Computed values

interstitially incorporated Ru in amorphous Ta₃N₅, net charge +2, mean of the cells; PBEsol on r2SCAN geometries (remark: not checked against measurements; a learned potential made the glass); Em (10 Å, from lowest-energy site): 2.79 eV
an extra Mo atom in amorphous silicon oxycarbide with 9% C and no H, charge 0, mean over cells; PBEsol on r2SCAN geometries (remark: not checked against measurements; the glass is a bond-switching model); Em (10 Å, from lowest-energy site): 2.91 eV
interstitial Mg atom in low-density a-SiO₂, net charge +2, mean of the cells; DD-PBE0 on r2SCAN geometries (remark: not checked against measurements; the glass is a bond-switching model); Em (10 Å, from lowest-energy site): 1.26 eV
extra Mg atom in amorphous sp²-bonded BN, net charge 0, mean of the cells; HSE06 on r2SCAN geometries (remark: not checked against measurements; the glass is a bond-switching model; may be too low, as a lower state was found); Em (10 Å, from lowest-energy site): 2.64 eV
one Pb interstitial in FSG (SiOF) with 7% F, net charge +1, mean of the cells; DD-PBE0 on r2SCAN geometries (remark: not checked against measurements; the glass is a bond-switching model); Em (10 Å, from lowest-energy site): 1.25 eV
sodium interstitial in hydrogenated SiCN glass, 21 at.% hydrogen, net charge +1, mean of the cells; HSE06 on r2SCAN geometries (remark: not checked against measurements; the glass is a bond-switching model; the guest binds to a flaw of the glass in some cells); Em (10 Å, from lowest-energy site): 1.69 eV
single Ir atom inserted into an organosilicate glass network (SiCOH) with a 2:3 ratio of methyl groups to Si atoms, net charge 0, mean of the cells; HSE06 on r2SCAN geometries (remark: not checked against measurements; the glass is a bond-switching model; a saddle is unconfirmed; a lower path may be missing); Em (10 Å, from lowest-energy site): 2.30 eV
a-SiOₓ, x = 1.5, with a single Mo interstitial, net charge 0, mean of the cells; HSE06 on r2SCAN geometries (remark: not checked against measurements; the glass is a bond-switching model; an electronic state is unsure); Em (10 Å, from lowest-energy site): 4.16 eV
interstitially incorporated Ir in amorphous SiO₂, net charge 0, mean of the cells; DD-PBE0 on r2SCAN geometries (remark: not checked against measurements; a learned potential made the glass); Em (10 Å, from lowest-energy site): 2.26 eV
interstitially incorporated Cu in amorphous TiO₂, net charge +2, mean of the cells; PBEsol on r2SCAN geometries (remark: not checked against measurements; a learned potential made the glass; a lower path may be missing); Em (10 Å, from lowest-energy site): 1.62 eV
Al interstitial defect in hydrogenated amorphous silicon nitride with excess Si (SiN:H, 13 at.% H), net charge +1, mean of the cells; HSE06 on r2SCAN geometries (remark: not checked against measurements; the glass is a bond-switching model); Em (10 Å, from lowest-energy site): 3.32 eV
interstitially incorporated Al in amorphous Ta₂O₅, net charge +3, mean of the cells; r2SCAN (remark: not checked against measurements; a learned potential made the glass; a lower path may be missing); Em (10 Å, from lowest-energy site): 2.78 eV
interstitially incorporated Ni in amorphous CaMgSi₂O₆, net charge +1, mean of the cells; HSE06 on r2SCAN geometries (remark: not checked against measurements; a learned potential made the glass); Em (10 Å, from lowest-energy site): 1.33 eV
extra Li atom in OSG (SiCOH) with a methyl group on every Si, net charge +1, mean of the cells; DD-PBE0 on r2SCAN geometries (remark: not checked against measurements; the glass is a bond-switching model); Em (10 Å, from lowest-energy site): 0.88 eV
interstitially incorporated Mg in amorphous LaAlO₃, net charge +2, mean of the cells; HSE06 on r2SCAN geometries (remark: not checked against measurements; a learned potential made the glass; a lower path may be missing); Em (10 Å, from lowest-energy site): 2.88 eV
interstitial La atom in a-SiC:H with 42% H, net charge +1, mean of the cells; PBEsol on r2SCAN geometries (remark: not checked against measurements; the glass is a bond-switching model; a lower path may be missing); Em (10 Å, from lowest-energy site): 2.49 eV
an extra Co atom in organosilicate glass (SiCOH) with one methyl group to each Si, charge +1, mean over cells; DD-PBE0 on r2SCAN geometries (remark: not checked against measurements; the glass is a bond-switching model; a saddle is unconfirmed); Em (10 Å, from lowest-energy site): 0.98 eV
single Bi atom inserted into an organosilicate glass network (SiCOH) with a 2:3 ratio of methyl groups to Si atoms, net charge 0, mean of the cells; r2SCAN+rVV10 on r2SCAN geometries (remark: not checked against measurements; the glass is a bond-switching model); Em (10 Å, from lowest-energy site): 1.15 eV
interstitially incorporated K in amorphous TiSi₂O₆, net charge +1, mean of the cells; HSE06 on r2SCAN geometries (remark: not checked against measurements; a learned potential made the glass); Em (10 Å, from lowest-energy site): 1.40 eV
an extra Li atom in amorphous Sc2O3, charge +1, mean over cells; DD-PBE0 on r2SCAN geometries (remark: not checked against measurements; a learned potential made the glass); Em (10 Å, from lowest-energy site): 1.32 eV
Co_i in a-SiOCN:H (11% H), net charge +1, mean of the cells; PBEsol on r2SCAN geometries (remark: not checked against measurements; the glass is a bond-switching model); Em (10 Å, from lowest-energy site): 1.31 eV
interstitially incorporated Ir in amorphous Al₂O₃, net charge 0, mean of the cells; r2SCAN+rVV10 on r2SCAN geometries (remark: not checked against measurements; a learned potential made the glass; a lower path may be missing); Em (10 Å, from lowest-energy site): 2.96 eV
single Al impurity atom in a bond-switched amorphous SiO₂ network at ordinary density, net charge 0, mean of the cells; DD-PBE0 on r2SCAN geometries (remark: not checked against measurements; the glass is a bond-switching model); Em (10 Å, from lowest-energy site): 2.74 eV
interstitially incorporated Cu in amorphous Si₄O₅N₂, net charge 0, mean of the cells; HSE06 on r2SCAN geometries (remark: not checked against measurements; a learned potential made the glass; charge or spin leaves the guest in some cells; a lower path may be missing); Em (10 Å, from lowest-energy site): 2.42 eV
one extra Cu atom in carbon-doped silicon oxide (SiCOH) with a 1:3 methyl-to-Si ratio, net charge 0, mean of the cells; HSE06 on r2SCAN geometries (remark: not checked against measurements; the glass is a bond-switching model); Em (10 Å, from lowest-energy site): 0.44 eV
interstitially incorporated Cu in amorphous TeO₂, net charge +1, mean of the cells; DD-PBE0 on r2SCAN geometries (remark: not checked against measurements; a learned potential made the glass); Em (10 Å, from lowest-energy site): 0.95 eV
interstitially incorporated Li in amorphous WO₃, net charge +1, mean of the cells; DD-PBE0 on r2SCAN geometries (remark: not checked against measurements; a learned potential made the glass); Em (10 Å, from lowest-energy site): 0.97 eV
an extra Ga atom in amorphous SiO2 of ordinary density, built by bond switching, charge +1, mean over cells; r2SCAN (remark: not checked against measurements; the glass is a bond-switching model); Em (10 Å, from lowest-energy site): 0.62 eV
one Ca atom inserted into an a-C:H network containing 36% hydrogen, net charge +1, mean of the cells; r2SCAN (remark: not checked against measurements; the glass is a bond-switching model; charge or spin leaves the guest in some cells); Em (10 Å, from lowest-energy site): 1.83 eV
one Ga atom inserted into an a-C:H network containing 36% hydrogen, net charge 0, mean of the cells; PBEsol on r2SCAN geometries (remark: not checked against measurements; the glass is a bond-switching model; charge or spin leaves the guest in some cells; a lower path may be missing); Em (10 Å, from lowest-energy site): 2.15 eV
interstitially incorporated Mg in amorphous AlN, net charge +2, mean of the cells; DD-PBE0 on r2SCAN geometries (remark: not checked against measurements; a learned potential made the glass); Em (10 Å, from lowest-energy site): 2.76 eV
an extra Ga atom in phosphosilicate glass with one P to eight Si, charge +1, mean over cells; HSE06 on r2SCAN geometries (remark: not checked against measurements; the glass is a bond-switching model); Em (10 Å, from lowest-energy site): 1.04 eV